Calculated properties

Pd2CoNiGe2 (P-4m2)
functional: r2SCAN+rVV10
remark: doubtful: it includes the strain energy of another functional's geometry
mixing energy relative to PdNiGe and PdCoGe in the P4/nmm structure: -3.951 meV atom⁻¹